Co$_{2}$PdNi in P$\bar{6}$m2, #187 was studied in EAM (force field), where its bulk modulus equals 173 GPa.
Y$_{2}$Sc$_{3}$N$_{5}$ in C2/m, #12 was studied in PET-MAD-S 1.6 (machine-learned potential), where its bulk modulus equals 167 GPa.
fcc PtH was studied in AM05 (remark: doubtful: the cell is unstable against strain in DFT), where its bulk modulus equals 254 GPa.
Within DFT (LDA), CuPt-ordered InP$_{0.5}$As$_{0.5}$ in R3m, #160 is found to have a bulk modulus of 64 GPa.
LaSc2N3 in P-3m1 was studied in DFT-PBEsol, where its bulk modulus equals 170 GPa.
Li$_{2}$TaSbO$_{6}$ in R3, #146 was studied in vdW-DF-cx, where its bulk modulus equals 133 GPa.
V$_{2}$Nb$_{4}$C$_{3}$ in P$\bar{3}$m1, #164 was studied in PET-OMat-S (machine-learned potential), where its bulk modulus equals 208 GPa.
Mg$_{6}$GaSn in P4/mmm, #123 was studied in SevenNet-0 (machine-learned potential), where its bulk modulus equals 40 GPa.
Experimentally, TiO2 (P42/mnm) has a bulk modulus of 206 GPa (rutile). Within SevenNet-0 (machine-learned potential), rutile TiO2 in P42/mnm is found to have a bulk modulus of 205 GPa.
Within PET-OMAD-S (machine-learned potential), BaHfInSi$_{2}$ in Cmmm, #65 is found to have a bulk modulus of 59 GPa.
Within PET-OMat-S (machine-learned potential), CoPO$_{4}$ in P3$_{1}$21, #152 is found to have a bulk modulus of 25 GPa.
Measurements on GeO2 (P42/mnm) find a bulk modulus of 257.6 GPa (rutile, ultrasonics). Within SevenNet-0 (machine-learned potential), rutile GeO$_{2}$ is found to have a bulk modulus of 196 GPa.
Within DFT-PBEsol, NiAs-type PtSb in P6$_{3}$/mmc, #194 (started as P63/mmc) is found to have a bulk modulus of 142 GPa.
Within DFT (LDA), Bi$_{7}$As$_{3}$ in Cm, #8 is found to have a bulk modulus of 43 GPa.
Within MACE-MPA-0 (machine-learned potential), Sr$_{2}$TiMnO$_{6}$ in P4/mmm, #123 is found to have a bulk modulus of 143 GPa.
Within SevenNet-l3i5 (machine-learned potential), CoRuCuAl in I$\bar{4}$m2, #119 (remark: doubtful: it relaxed to a cell whose proportions differ from the given one's by over 8%) is found to have a bulk modulus of 187 GPa.
Within DFT-PBEsol, cubic RbMgF$_{3}$ is found to have a bulk modulus of 74 GPa.
In experiments on HfO2 (PbCl2 type, Pnma), the bulk modulus is 340 GPa. Within DFT-PBEsol, HfO2 in Pa-3 is found to have a bulk modulus of 250 GPa.
Th2N2Se in I4/mmm was studied in DFT-PBEsol, where its bulk modulus equals 88 GPa.
Cd$_{6}$S$_{5}$Se in P3m1, #156 was studied in PET-MAD-S 1.6 (machine-learned potential), where its bulk modulus equals 59 GPa.
Within PET-OMat-S (machine-learned potential), Ga$_{6}$PAs$_{2}$Sb$_{3}$ in Pm, #6 is found to have a bulk modulus of 52 GPa.
Within MACE-MPA-0 (machine-learned potential), ordered CrSe$_{0.5}$Te$_{0.5}$ in Amm2, #38 is found to have a bulk modulus of 52 GPa.
In the lab, CoCl2 (R-3m) shows a bulk modulus of 22.9 GPa. Within DFT-PBE, CoCl$_{2}$ in I$\bar{4}$2d, #122 (remark: not the ground state) is found to have a bulk modulus of 7 GPa.
NaYBi$_{6}$ in P4/mmm, #123 was studied in PET-OMAD-S (machine-learned potential), where its bulk modulus equals 51 GPa.
Tl$_{4}$SnS$_{4}$ in P$\bar{4}$3m, #215 was studied in DFT-PBEsol, where its bulk modulus equals 29 GPa.
Mn$_{3}$Ni$_{3}$Cd$_{2}$C$_{2}$ in P4mm, #99 was studied in PET-OMat-S (machine-learned potential), where its bulk modulus equals 132 GPa.
TaW$_{6}$Mo in R$\bar{3}$m, #166 was studied in PET-OMat-S (machine-learned potential), where its bulk modulus equals 277 GPa.
Ba2TiNbO6 in Fm-3m was studied in MACE-MPA-0 (machine-learned potential), where its bulk modulus equals 156 GPa.
Within DFT-PBEsol, CaMgTe4 in P21/c is found to have a bulk modulus of 37 GPa.
In the lab, SnO2 (P42/mnm) shows a bulk modulus of 218 GPa (rutile, K' fixed at 7). rutile SnO$_{2}$ was studied in DFT-PBEsol, where its bulk modulus equals 194 GPa.
Within r²SCAN+rVV10, Al$_{4}$TeSe$_{2}$S in P3m1, #156 is found to have a bulk modulus of 30 GPa.
Nb4CrCN4 in R3m was studied in PET-OMat-S (machine-learned potential), where its bulk modulus equals 240 GPa.